Task: estimate the r2SCAN+rVV10 result for an unsupported 8-cation-layer (111) slab cleaved from ferroelectric o-HfO2 (Pca21) (polar axis along c, in-plane lattice parameters relaxed, areas refer to the as-cut cell, clean surfaces) (remark: not checked against measurements; includes the effect of the field from its faces' net charge).
Answer: energy gained by relaxing the in-plane lattice 2.6 meV per cation